Calculated properties

* Y<sub>3</sub>Pt<sub>2</sub>Zn in No. 123, cell parameters taken from Y<sub>3</sub>Co<sub>2</sub>Zn: r²SCAN lowest ω<sub>opt</sub>(Γ) (< 0 if imaginary) 61.01 cm-1
* Ti<sub>2</sub>ZnN MAX phase, +2.4% strain applied along the [1-100] axis: HSE06 electronic DOS in a window of about ±0.2 eV centered on the Fermi energy 0.328 states/eV per atom, strain energy per atom 7.065 meV per atom, σ (uniaxial, tension positive) 7.088 GPa
* Ta4WMoCu2 in Amm2: PBEsol ρ(300 K) 32 μΩ-cm
* LaIn<sub>2</sub>BiTe<sub>4</sub> in No. 10, (001)-plane biaxial strain: +1.2%: r²SCAN volume per atom 36 Å^3/atom
* LaIrPt in Imma: HSE06 calculated band gap E<sub>g</sub> 0.0 eV
* BaIr<sub>2</sub>P<sub>2</sub> in No. 139: PBEsol ab-plane electron-phonon resistivity at 300 K 36.99 μΩ-cm, phonon-limited resistivity along the c axis at 300 K 35.12 μΩ-cm, dimensionless electron–phonon coupling λ<sub>el</sub>-ph 0.573, electron MFP at 300 K 4.249 nm
* LaNiBi in No. 216, shear strain of +2.4% between the [001] and [110] directions: HISS+SOC calculated lowest direct band-gap energy E<sub>dir</sub> 0.939 eV, strain energy per atom 1.281 meV per atom, σ<sub>shear</sub> 0.685 GPa
* ZrPd<sub>6</sub>Sb in No. 123: r²SCAN volume per atom 16 Å^3/atom
* Ni<sub>4</sub>Zn<sub>3</sub>Al in No. 139, pressurized to 7.5 GPa: vdW-DF3-opt2 electronic DOS in a window of about ±0.2 eV centered on the Fermi energy 0.341 states/eV per atom
* CaAgSbO4 in I-4: MACE-MPA-0 (machine-learned potential) (remark: doubtful: it relaxed to a cell whose proportions differ from the given one's by over 8%) G<sub>VRH</sub> 9.33 GPa, Young's modulus E in the Hill approximation 25.99 GPa, elastic stiffness c11 49.09 GPa, elastic stiffness c12 36.25 GPa, elastic stiffness c13 35.99 GPa, elastic stiffness c33 47.64 GPa
* TiRhSi in No. 194: PBEsol E<sub>f</sub> -0.9 eV atom⁻¹
* In<sub>2</sub>GaAl<sub>2</sub>N<sub>5</sub> in No. 160: SevenNet-0 (machine-learned potential) elastic stiffness c44 62.87 GPa, Poisson's ratio ν<sub>H</sub> in the Hill approximation 0.300, calculated Vickers hardness (empirical relation) 11.34 GPa, longitudinal wave velocity of the polycrystalline aggregate 6.957 km s⁻¹, v<sub>t</sub> (polycrystal) 3.721 km s⁻¹, elastic-constant Debye temperature T<sub>D</sub> 526.7 K
* In<sub>2</sub>Al<sub>2</sub>Sb<sub>3</sub>As in No. 115: HSE06 calculated band gap E<sub>g</sub> 1.0 eV
* InAl<sub>3</sub>Se<sub>4</sub> in No. 186, pressurized to 4.5 GPa: HSE06+D3(BJ) volume per atom 23 Å^3/atom
* YbNi4Cd in F-43m, -1% biaxial strain in the (111) plane: r²SCAN lowest ω<sub>opt</sub>(Γ) (< 0 if imaginary) 126.3 cm-1
* TiVSi<sub>2</sub> in No. 26: r²SCAN E<sub>f</sub> -0.6 eV atom⁻¹
* CsRb2SbF6 in R3: r²SCAN relative permittivity ε<sub>r</sub> (electronic contribution, averaged over directions) 2.274, direction-averaged n(0) 1.508, birefringence n<sub>∥</sub> − n<sub>⊥</sub> relative to the optic axis -0.024
* Al<sub>5</sub>P<sub>3</sub>O<sub>3</sub> in No. 25: r²SCAN ρ<sub>calc</sub> 2.331 g/cc, average nearest-neighbor distance 1.945 Å, cell length a 3.504 Å, unit-cell edge length b 10.70 Å, unit cell dimension c 5.244 Å, mean bond length between the P site and its 4 nearest neighbours 2.333 Å
* TiNbGe in No. 59: HSE06 electronic DOS in a window of about ±0.2 eV centered on the Fermi energy 0.444 states/eV per atom
* YCu in Pm-3m: PBEsol volume per atom 20 Å^3/atom
* CaPtIn5 in P4/mmm: PET-OMat-S (machine-learned potential) B<sub>0</sub> 55 GPa
* Cs<sub>2</sub>AgBr in No. 160: MACE-MPA-0 (machine-learned potential) E<sub>f</sub> -0.9 eV atom⁻¹
* SrPbCu<sub>2</sub>As<sub>2</sub> in No. 164: HSE06 lowest ω<sub>opt</sub>(Γ) (< 0 if imaginary) 48.01 cm-1
* LiSr<sub>2</sub>AgP<sub>2</sub> in No. 187: PBEsol elastic-constant Debye temperature T<sub>D</sub> 352.4 K